First-principles data

Calculations on Rb<sub>3</sub>PaU<sub>3</sub>Te<sub>8</sub> (R-3m) with HSE06 hybrid DFT yield a calculated energy band gap of 1.07 eV.

Calculations on PrCd3P3 (P63/mmc) with GW (G0W0@r²SCAN) (remark: 4f levels left out) yield a calculated energy band gap of 1.13 eV.